At the LDA level, Pb substituting for Cu in chalcopyrite CuGaTe2 [I-42d] (1 in 8) shows a computed HOMO-LUMO energy gap ΔEHL of 0.000 eV.
According to r2SCAN, Ba4 Pd8 S15 Sb1 [Cm] has a computed HOMO-LUMO energy gap ΔEHL of 0.086 eV.
According to HSE06, a sulfur substitutional on selenium (site 4 of 10) in Nb3 Se5 [P1] (on 1 of 30 sublattice sites) has a computed HOMO-LUMO energy gap ΔEHL of 0.000 eV.
According to PBE0, a palladium substitutional on vanadium in zircon-type LuVO₄ [I4₁/amd] (on 1 of 6 sublattice sites) has a computed HOMO-LUMO energy gap ΔEHL of 2.755 eV, a net μ_spin per cell of 1 μB and a maximum site-projected spin moment of 0.282 μB.
According to MS-B86bl, a neutral Cl vacancy in CsCaSbCl6 [P312] (27-atom cell) has a computed HOMO-LUMO energy gap ΔEHL of 1.278 eV.
According to r2SCAN+rVV10, the neutral sulfur vacancy in Na6 O9 S2 [I4/mmm] (calculated in a cell of 34 atoms) has a computed HOMO-LUMO energy gap ΔEHL of 1.339 eV.
At the HSE06 level, the neutral selenium self-interstitial in Hg6 Se3 Te4 Zn1 [Cm] (calculated in a cell of 42 atoms) shows a computed HOMO-LUMO energy gap ΔEHL of 0.186 eV.
According to B1WC, the neutral indium vacancy (site 2 of 3) in Al1 In6 Sb7 [Imm2] (calculated in a cell of 28 atoms) has a computed HOMO-LUMO energy gap ΔEHL of 0.000 eV.
According to HISS+SOC, the neutral selenium self-interstitial in Ge1 Se2 Sn1 [Cm] (calculated in a cell of 48 atoms) has a computed HOMO-LUMO energy gap ΔEHL of 0.000 eV.
At the PBEsol level, the neutral copper self-interstitial in Cu1 Ga1 Hg2 Te4 [I4̄] (calculated in a cell of 32 atoms) shows a computed HOMO-LUMO energy gap ΔEHL of 0.000 eV.
According to HSE06, the neutral antimony vacancy (site 2 of 4) in Al5 In2 P3 Sb4 [Cm] (calculated in a cell of 42 atoms) has a computed HOMO-LUMO energy gap ΔEHL of 0.000 eV.
At the r2SCAN level, an antimony substitutional on nitrogen (site 2 of 6) in Al1 In1 N2 [Cm] (on 1 of 16 sublattice sites) shows a computed HOMO-LUMO energy gap ΔEHL of 0.000 eV.
At the optPBE-vdW level, C1 Ge7 Si8 [Pmm2] shows a computed HOMO-LUMO energy gap ΔEHL of 0.000 eV.
According to HSE06, a carbon substitutional on aluminum in Al6 Ge5 [R3̄c] (8.33% C doping) has a computed HOMO-LUMO energy gap ΔEHL of 0.000 eV.
At the r2SCAN level, a molybdenum substitutional on germanium in Ge1 Se2 [I4̄2d] (on 1 of 10 sublattice sites) shows a computed HOMO-LUMO energy gap ΔEHL of 0.629 eV.
At the HSE06 level, Pt substituting for Ge in diamond-cubic Ge [Fd-3m] (1 in 32) (remark: doubtful: a missing or small moment may come from starting with too little spin, or none) shows a computed HOMO-LUMO energy gap ΔEHL of 0.000 eV.
At the optB88-vdW level, pilsenite (Bi₄Te₃) shows a computed HOMO-LUMO energy gap ΔEHL of 0.000 eV.
According to HSE06+D3(BJ), the neutral antimony self-interstitial in In1 Sb5 Te9 [P1] (calculated in a cell of 30 atoms) has a computed HOMO-LUMO energy gap ΔEHL of 0.000 eV.
According to r2SCAN+SOC, a zirconium substitutional on yttrium in B4 W1 Y1 [Pbam] (on 1 of 8 sublattice sites) has a computed HOMO-LUMO energy gap ΔEHL of 0.000 eV.
According to HSE06, a zinc substitutional on indium (site 1 of 4) in As2 In4 N1 P1 [Pm] (on 1 of 16 sublattice sites) has a computed HOMO-LUMO energy gap ΔEHL of 0.000 eV.
At the r2SCAN level, the neutral arsenic vacancy in As2 Au3 Cs1 Rb2 [R3̄m] (calculated in a cell of 32 atoms) shows a computed HOMO-LUMO energy gap ΔEHL of 0.000 eV.
According to AM05, a fluorine substitutional on oxygen (next to 6 Ba) in Ba3 Ni1 O4 [R3̄c] (on 1 of 16 sublattice sites) has a computed HOMO-LUMO energy gap ΔEHL of 0.000 eV.
According to rVV10, a bismuth substitutional on tin in Ge1 S2 Se4 Sn2 [C2/m] (on 1 of 6 sublattice sites) has a computed HOMO-LUMO energy gap ΔEHL of 0.000 eV.
At the rVV10 level, a phosphorus substitutional on selenium (site 3 of 7) in Ga8 Se7 Te1 [P1] (on 1 of 14 sublattice sites) (remark: doubtful: the moment doesn't fit the electron count, so bands are partly filled on this k-mesh) shows a computed HOMO-LUMO energy gap ΔEHL of 0.000 eV.